rev-vdW-DF2 gives CH3C(C)C(C)(CH3)O adsorbed on the Ru(0001) surface an adsorbate net charge from Bader charge analysis of -1.33 e, a Δφ on adsorption at 1.02 nm² per adsorbate of -0.75 eV and a top harmonic vibrational frequency of the adsorbed species of 3028 1/cm. r²SCAN+rVV10 predicts that Zr(NMe2)4 adsorbed on bare Mo(110) (molecularly adsorbed at 0.89 per nm²) has a Q_Bader(adsorbate), net of -0.46 e and a work function shift upon adsorption of -1.70 eV.